Mg6Ni16Ge7 (Fm-3m); DFT (r2SCAN); r2SCAN electron-phonon resistivity at room temperature in the lowest-resistivity direction, including any SOC correction: 63.46 μΩ·cm
As4La5S (Immm); DFT (r2SCAN); r2SCAN electron-phonon resistivity at room temperature in the lowest-resistivity direction, including any SOC correction: 27.95 μΩ·cm
Ga4NiY (Cmcm), spin-orbit: if heavy; DFT (r2SCAN); r2SCAN electron-phonon resistivity at room temperature in the lowest-resistivity direction, including any SOC correction: 16.05 μΩ·cm; resistivity along the most resistive direction divided by that along the least resistive (r²SCAN, any spin-orbit correction included): 2.24; ρ_ph(77 K) from Ziman's formula (r2SCAN, with any SOC correction): 3.91 μΩ·cm; phonon-limited temperature coefficient of resistivity α (300 K): 0.354 % per K; r2SCAN Drude scattering time τ of electrons at room temperature, including any SOC correction: 9.7 fs; Drude plasma energy at the r2SCAN level, with any correction for the spin-orbit interaction: 4.81 eV
hcp Zn (P63/mmc); DFT (r2SCAN); r2SCAN electron-phonon resistivity at room temperature in the lowest-resistivity direction, including any SOC correction: 5.81 μΩ·cm
Al9Co3Y2 (Cmcm); DFT (r2SCAN); r2SCAN electron-phonon resistivity at room temperature in the lowest-resistivity direction, including any SOC correction: 26.44 μΩ·cm
C2MoY (Pnma); DFT (r2SCAN); r2SCAN electron-phonon resistivity at room temperature in the lowest-resistivity direction, including any SOC correction: 36.13 μΩ·cm
NbRh6Zr (Fm-3m), spin-orbit: if heavy; DFT (r2SCAN); r2SCAN electron-phonon resistivity at room temperature in the lowest-resistivity direction, including any SOC correction: 9.50 μΩ·cm; resistivity along the most resistive direction divided by that along the least resistive (r²SCAN, any spin-orbit correction included): 1.00; Ziman resistivity ρ_e-ph at T = 77 K: 1.26 μΩ·cm; d ln ρ_e-ph/dT at room temperature (r2SCAN, SOC-corrected where applicable): 0.368 % per K; r2SCAN Drude scattering time τ of electrons at room temperature, including any SOC correction: 15.0 fs; Drude plasma energy at the r2SCAN level, with any correction for the spin-orbit interaction: 5.86 eV
MoRu3Y2 (P63/mmc), spin-orbit: if heavy; DFT (r2SCAN); r2SCAN electron-phonon resistivity at room temperature in the lowest-resistivity direction, including any SOC correction: 35.46 μΩ·cm; resistivity along the most resistive direction divided by that along the least resistive (r²SCAN, any spin-orbit correction included): 2.31; ρ_ph(77 K) from Ziman's formula (r2SCAN, with any SOC correction): 9.71 μΩ·cm; d ln ρ_e-ph/dT at room temperature (r2SCAN, SOC-corrected where applicable): 0.355 % per K; r2SCAN Drude scattering time τ of electrons at room temperature, including any SOC correction: 7.3 fs; ħω_p (r²SCAN): 3.42 eV
GaNZr2 (P63/mmc); DFT (r2SCAN); r2SCAN electron-phonon resistivity at room temperature in the lowest-resistivity direction, including any SOC correction: 27.92 μΩ·cm
STb (Fm-3m); DFT (r2SCAN); r2SCAN electron-phonon resistivity at room temperature in the lowest-resistivity direction, including any SOC correction: 21.86 μΩ·cm
P3Pd4Y2 (I-4m2); DFT (r2SCAN); r2SCAN electron-phonon resistivity at room temperature in the lowest-resistivity direction, including any SOC correction: 46.53 μΩ·cm
Ti3PN (Cmcm); DFT (r2SCAN); r2SCAN electron-phonon resistivity at room temperature in the lowest-resistivity direction, including any SOC correction: 25.74 μΩ·cm